Crystal & Space group & Case & Functional & Result \\
\hline
La3(TeO6)(BO3) & P63 & at 300 K & DFT-r2SCAN & percentage ratio of third-order to harmonic forces under classical thermal sampling 13; four-phonon scattering as a percentage of all scattering of heat-carrying phonons 6; percent of lattice heat conduction due to interband phonon tunneling 13 \\
La3FeAlS7 & P63 & at 300 K & DFT-r2SCAN & percentage ratio of third-order to harmonic forces under classical thermal sampling 18; four-phonon scattering as a percentage of all scattering of heat-carrying phonons 11; percent of lattice heat conduction due to interband phonon tunneling 30 \\
CoPS & Pbca, No. 61 & at T = 600 K & DFT-r2SCAN & percentage ratio of third-order to harmonic forces under classical thermal sampling 16; four-phonon scattering as a percentage of all scattering of heat-carrying phonons 7; percent of lattice heat conduction due to interband phonon tunneling 2 \\
alpha-SeO$_2$ & - & at T = 300 K & r2SCAN+rVV10 & percentage ratio of third-order to harmonic forces under classical thermal sampling 15; four-phonon scattering as a percentage of all scattering of heat-carrying phonons 18; percent of lattice heat conduction due to interband phonon tunneling 13 \\
CdZnSe2 & I-42d & at 300 K & r2SCAN+rVV10 & percentage ratio of third-order to harmonic forces under classical thermal sampling 22; four-phonon scattering as a percentage of all scattering of heat-carrying phonons 18; percent of lattice heat conduction due to interband phonon tunneling 2 \\
Nb$_3$Se$_4$ & P6$_3$/m, No. 176 & at T = 300 K & DFT-r2SCAN & percentage ratio of third-order to harmonic forces under classical thermal sampling 15; four-phonon scattering as a percentage of all scattering of heat-carrying phonons 2; percent of lattice heat conduction due to interband phonon tunneling 2 \\
Zr$_2$InN & P6$_3$/mmc, No. 194 & at T = 300 K & DFT-r2SCAN & percentage ratio of third-order to harmonic forces under classical thermal sampling 14; four-phonon scattering as a percentage of all scattering of heat-carrying phonons 7; percent of lattice heat conduction due to interband phonon tunneling 0.00 \\
Rb2Pd3S4 & Fmmm & at 600 K & DFT-r2SCAN & percentage ratio of third-order to harmonic forces under classical thermal sampling 30; four-phonon scattering as a percentage of all scattering of heat-carrying phonons 27; percent of lattice heat conduction due to interband phonon tunneling 11 \\
La$_3$CuGeSe$_7$ & P6$_3$, No. 173 & at T = 300 K & r2SCAN+rVV10 & percentage ratio of third-order to harmonic forces under classical thermal sampling 18; four-phonon scattering as a percentage of all scattering of heat-carrying phonons 5; percent of lattice heat conduction due to interband phonon tunneling 10 \\
Ti$_5$Si$_4$ & Pnma, No. 62 & at T = 600 K & DFT-r2SCAN & percentage ratio of third-order to harmonic forces under classical thermal sampling 18; four-phonon scattering as a percentage of all scattering of heat-carrying phonons 5; percent of lattice heat conduction due to interband phonon tunneling 10 \\
Mg$_6$ZnVO$_8$ & P4/mmm, No. 123 & at T = 300 K & r2SCAN+U & percentage ratio of third-order to harmonic forces under classical thermal sampling 14; four-phonon scattering as a percentage of all scattering of heat-carrying phonons 6 \\
ZnCrN$_2$ & Pna2$_1$, No. 33 & at T = 300 K & DFT-r2SCAN & percentage ratio of third-order to harmonic forces under classical thermal sampling 18; four-phonon scattering as a percentage of all scattering of heat-carrying phonons 6; percent of lattice heat conduction due to interband phonon tunneling 1 \\
ZrSnO$_4$ & C2/c, No. 15 & at T = 300 K & DFT-r2SCAN & percentage ratio of third-order to harmonic forces under classical thermal sampling 14; four-phonon scattering as a percentage of all scattering of heat-carrying phonons 4; percent of lattice heat conduction due to interband phonon tunneling 8 \\
BiMgIrO6 & P-31c & at 300 K & DFT-r2SCAN & percentage ratio of third-order to harmonic forces under classical thermal sampling 14; four-phonon scattering as a percentage of all scattering of heat-carrying phonons 8; percent of lattice heat conduction due to interband phonon tunneling 5 \\
InCrTeO$_6$ & P$\bar{3}$1c, No. 163 & at T = 600 K & r2SCAN+U & percentage ratio of third-order to harmonic forces under classical thermal sampling 18; four-phonon scattering as a percentage of all scattering of heat-carrying phonons 6; percent of lattice heat conduction due to interband phonon tunneling 5 \\
Ba$_3$In$_2$(PO$_4$)$_4$ & P2$_1$/c, No. 14 & at T = 600 K & DFT-r2SCAN & percentage ratio of third-order to harmonic forces under classical thermal sampling 19; four-phonon scattering as a percentage of all scattering of heat-carrying phonons 24; percent of lattice heat conduction due to interband phonon tunneling 52 \\
Nd$_2$O$_2$S & P$\bar{3}$m1, No. 164 & at T = 600 K & DFT-r2SCAN & percentage ratio of third-order to harmonic forces under classical thermal sampling 21; four-phonon scattering as a percentage of all scattering of heat-carrying phonons 8; percent of lattice heat conduction due to interband phonon tunneling 2 \\
AlPSeS$_3$ & P1, No. 1 & at T = 300 K & DFT-r2SCAN & percentage ratio of third-order to harmonic forces under classical thermal sampling 16; four-phonon scattering as a percentage of all scattering of heat-carrying phonons 12; percent of lattice heat conduction due to interband phonon tunneling 1 \\
Mg3Mn2O8 & Cmce & at 600 K & r2SCAN+U & percentage ratio of third-order to harmonic forces under classical thermal sampling 23; four-phonon scattering as a percentage of all scattering of heat-carrying phonons 7; percent of lattice heat conduction due to interband phonon tunneling 19 \\
AgZn$_2$WO$_6$ & P1, No. 1 & at T = 300 K & DFT-r2SCAN & percentage ratio of third-order to harmonic forces under classical thermal sampling 17; four-phonon scattering as a percentage of all scattering of heat-carrying phonons 12; percent of lattice heat conduction due to interband phonon tunneling 13 \\
MgCoF$_6$ & R$\bar{3}$, No. 148 & at T = 600 K & r2SCAN+U & percentage ratio of third-order to harmonic forces under classical thermal sampling 24; four-phonon scattering as a percentage of all scattering of heat-carrying phonons 20; percent of lattice heat conduction due to interband phonon tunneling 13 \\
Ca2Ni3O8 & C2/m & at 600 K & r2SCAN+U & percentage ratio of third-order to harmonic forces under classical thermal sampling 19; four-phonon scattering as a percentage of all scattering of heat-carrying phonons 6; percent of lattice heat conduction due to interband phonon tunneling 5 \\
Bi$_5$CuS$_8$ & C2, No. 5 & at T = 300 K & DFT-r2SCAN & percentage ratio of third-order to harmonic forces under classical thermal sampling 21; four-phonon scattering as a percentage of all scattering of heat-carrying phonons 14; percent of lattice heat conduction due to interband phonon tunneling 28 \\
CrGeVO$_6$ & P4$_2$nm, No. 102 & at T = 600 K & r2SCAN+U & percentage ratio of third-order to harmonic forces under classical thermal sampling 19; four-phonon scattering as a percentage of all scattering of heat-carrying phonons 11; percent of lattice heat conduction due to interband phonon tunneling 23 \\
Cs3AlTe3 & P21/c & at 300 K & r2SCAN+rVV10 & percentage ratio of third-order to harmonic forces under classical thermal sampling 26; four-phonon scattering as a percentage of all scattering of heat-carrying phonons 20; percent of lattice heat conduction due to interband phonon tunneling 47 \\
CsBe$_4$(BO$_3$)$_3$ & Pnma, No. 62 & at T = 300 K & DFT-r2SCAN & percentage ratio of third-order to harmonic forces under classical thermal sampling 13; four-phonon scattering as a percentage of all scattering of heat-carrying phonons 8; percent of lattice heat conduction due to interband phonon tunneling 16 \\
BaNb$_2$O$_6$ & Pbam, No. 55 & at T = 300 K & DFT-r2SCAN & percentage ratio of third-order to harmonic forces under classical thermal sampling 14; four-phonon scattering as a percentage of all scattering of heat-carrying phonons 8; percent of lattice heat conduction due to interband phonon tunneling 17 \\
MnVO$_3$-I & - & at T = 300 K & r2SCAN+U & percentage ratio of third-order to harmonic forces under classical thermal sampling 16; four-phonon scattering as a percentage of all scattering of heat-carrying phonons 6; percent of lattice heat conduction due to interband phonon tunneling 5 \\
Y$_3$Mg$_2$VS$_8$ & R$\bar{3}$m, No. 166 & at T = 600 K & DFT-r2SCAN & percentage ratio of third-order to harmonic forces under classical thermal sampling 27; four-phonon scattering as a percentage of all scattering of heat-carrying phonons 13; percent of lattice heat conduction due to interband phonon tunneling 13 \\
CaTaO$_2$N & Pmc2$_1$, No. 26 & at T = 600 K & DFT-r2SCAN & percentage ratio of third-order to harmonic forces under classical thermal sampling 19; four-phonon scattering as a percentage of all scattering of heat-carrying phonons 13; percent of lattice heat conduction due to interband phonon tunneling 37 \\
Li$_2$FeSiO$_4$ & P2$_1$/c, No. 14 & at T = 300 K & r2SCAN+U & percentage ratio of third-order to harmonic forces under classical thermal sampling 17; four-phonon scattering as a percentage of all scattering of heat-carrying phonons 6; percent of lattice heat conduction due to interband phonon tunneling 5 \\
Ca$_2$TiO$_4$ & Fddd, No. 70 & at T = 600 K & DFT-r2SCAN & percentage ratio of third-order to harmonic forces under classical thermal sampling 22; four-phonon scattering as a percentage of all scattering of heat-carrying phonons 12; percent of lattice heat conduction due to interband phonon tunneling 26 \\